{"compound": "Ra2SnO4", "space_group": "I4/mmm", "method": "DFT-r2SCAN", "average QTAIM charge of Ra [e]": 1.59, "average QTAIM charge of Sn [e]": 2.49, "average QTAIM charge of O [e]": -1.42}
{"compound": "K2La2SnS6", "space_group": "C2/m", "method": "r2SCAN+rVV10", "average QTAIM charge of K [e]": 0.82, "average QTAIM charge of La [e]": 1.93, "average QTAIM charge of Sn [e]": 1.70, "average QTAIM charge of S [e]": -1.20}
{"compound": "Nb6VZn", "space_group": "I4/mmm", "method": "DFT-r2SCAN", "average QTAIM charge of Nb [e]": 0.09, "average QTAIM charge of V [e]": 0.17, "average QTAIM charge of Zn [e]": -0.70}
{"compound": "Fe4Ir2InSi", "space_group": "P-4m2", "method": "DFT-r2SCAN", "average QTAIM charge of Fe [e]": 0.39, "average QTAIM charge of Ir [e]": -1.39, "average QTAIM charge of In [e]": 0.49, "average QTAIM charge of Si [e]": 0.74}
{"compound": "BaAu2Al3", "space_group": "C2/m", "method": "DFT-r2SCAN", "average QTAIM charge of Ba [e]": 1.26, "average QTAIM charge of Au [e]": -2.66, "average QTAIM charge of Al [e]": 1.35}
{"compound": "Y6PtAu5", "space_group": "Immm", "method": "DFT-r2SCAN", "average QTAIM charge of Y [e]": 1.74, "average QTAIM charge of Pt [e]": -2.05, "average QTAIM charge of Au [e]": -1.67}
{"compound": "Ba3CeVS6", "space_group": "R-3c", "method": "r2SCAN+rVV10", "average QTAIM charge of Ba [e]": 1.48, "average QTAIM charge of Ce [e]": 1.87, "average QTAIM charge of V [e]": 1.42, "average QTAIM charge of S [e]": -1.29}
{"compound": "Sr6PtAs2N", "space_group": "P2_1/c", "method": "r2SCAN+rVV10", "average QTAIM charge of Sr [e]": 1.34, "average QTAIM charge of Pt [e]": -1.94, "average QTAIM charge of As [e]": -2.05, "average QTAIM charge of N [e]": -2.02}